## OH-terminated amorphous SiO2 (4.1 OH nm⁻²), reaction O-H* + HfCp2Cl2 → O-Hf(C5H5)2Cl* + HCl (HfCp2Cl2 = dichlorobis(cyclopentadienyl)hafnium) at a full inhibitor layer of acetic acid (bound by AcOH + OH* → C2H3O2* + H2O; 3.4 per nm²), less one molecule per cell,, lateral cell area: 1.45 nm²
r2SCAN+rVV10 results
remark: an unconfirmed saddle; one patch of a glass that a learned potential made; the slab has a lower form
interatomic distance between the reacting hydrogen and chlorine atoms at the transition state: 1.46 Å
interatomic distance between the reacting hafnium and oxygen atoms at the transition state: 2.12 Å
interatomic distance between the reacting oxygen and hydrogen atoms at the transition state: 1.35 Å
interatomic distance between the reacting hafnium and chlorine atoms at the transition state: 3.72 Å

## amorphous HfO2 with 6.7 OH per nm², reaction O-H* + HfCp2Cl2 → O-Hf(C5H5)2Cl* + HCl (HfCp2Cl2 = dichlorobis(cyclopentadienyl)hafnium) at a full inhibitor layer of (dimethylamino)trimethylsilane (bound by SiMe3(NMe2) + H* → SiC3H9* + C2H7N; 2.5 per nm²), 1.19 nm² cell
r2SCAN+rVV10 results
remark: one patch of a glass that a learned potential made
interatomic distance between the reacting hydrogen and chlorine atoms at the transition state: 2.23 Å
interatomic distance between the reacting hafnium and oxygen atoms at the transition state: 3.10 Å
interatomic distance between the reacting oxygen and hydrogen atoms at the transition state: 0.97 Å
interatomic distance between the reacting hafnium and chlorine atoms at the transition state: 2.51 Å

## amorphous Al2O3 with 7.2 OH per nm², reaction O-H* + HfCl4 → O-HfCl3* + HCl at a full inhibitor layer of ethanol (bound by EtOH + OH* → C2H5O* + H2O; 5.4 per nm²), 1.11 nm² cell
r2SCAN+rVV10 results
remark: one patch of a glass that a learned potential made; the slab has a lower form
interatomic distance between the reacting hydrogen and chlorine atoms at the transition state: 1.31 Å
interatomic distance between the reacting hafnium and oxygen atoms at the transition state: 2.27 Å
interatomic distance between the reacting oxygen and hydrogen atoms at the transition state: 1.87 Å
interatomic distance between the reacting hafnium and chlorine atoms at the transition state: 2.80 Å

## OH-terminated amorphous TiO2 (4.1 OH nm⁻²), reaction O-H* + MoO2Cl2 → O-MoO2Cl* + HCl at a full inhibitor layer of 3-hexyne (bound by hexyne + H* → C6H11*; 2.7 per nm²), less one molecule per cell,, lateral cell area: 1.46 nm²
r2SCAN+rVV10 results
remark: an unconfirmed saddle; one patch of a glass that a learned potential made
interatomic distance between the reacting hydrogen and chlorine atoms at the transition state: 1.42 Å
interatomic distance between the reacting molybdenum and oxygen atoms at the transition state: 2.01 Å
interatomic distance between the reacting oxygen and hydrogen atoms at the transition state: 1.43 Å
interatomic distance between the reacting molybdenum and chlorine atoms at the transition state: 3.26 Å

## OH-terminated amorphous Ta2O5 (4.7 OH nm⁻²), reaction O-H* + MoCl5 → O-MoCl4* + HCl at a full inhibitor layer of bis(dimethylamino)dimethylsilane (bound by SiMe2(NMe2)2 + H* → SiC4H12N* + C2H7N; 3.1 per nm²), less one molecule per cell,, lateral cell area: 1.27 nm²
r2SCAN+rVV10 results
remark: an unconfirmed saddle; one patch of a glass that a learned potential made; other bonds change too; the slab has a lower form
interatomic distance between the reacting hydrogen and chlorine atoms at the transition state: 1.42 Å
interatomic distance between the reacting molybdenum and oxygen atoms at the transition state: 1.91 Å
interatomic distance between the reacting oxygen and hydrogen atoms at the transition state: 1.41 Å
interatomic distance between the reacting molybdenum and chlorine atoms at the transition state: 2.72 Å

## amorphous Si3N4 with 4.3×10¹⁴ cm⁻² NH2 and 4.3×10¹⁴ cm⁻² NH, reaction N-H* + WCl5 → N-WCl4* + HCl at a full inhibitor layer of acetic acid (bound by AcOH + NH2* → C2H3O2* + NH3; 4.3 per nm²), lateral cell area: 1.16 nm²
r2SCAN+rVV10 results
remark: one patch of a glass that a learned potential made; the slab has a lower form
interatomic distance between the reacting hydrogen and chlorine atoms at the transition state: 1.46 Å
interatomic distance between the reacting tungsten and nitrogen atoms at the transition state: 1.98 Å
interatomic distance between the reacting nitrogen and hydrogen atoms at the transition state: 1.50 Å
interatomic distance between the reacting tungsten and chlorine atoms at the transition state: 2.59 Å